According to rev-vdW-DF2, the band of the Hf-N stretch of N bonded to two C and Hf (mixed with the skeletal bend at N bonded to two C and Hf; the lower in wavenumber of 2 such; one mode per cell) at the reacting site after the step O-H* + HfCp(NMe2)3 → O-Hf(C5H5)(NMe2)2* + HNMe2 on SiO2(101) (α-cristobalite, 4.9 single silanols/nm²) (cell area 1.6 nm²) (remark: the product may have lower forms) has an average length of the stretching bonds of 2.122 angstrom.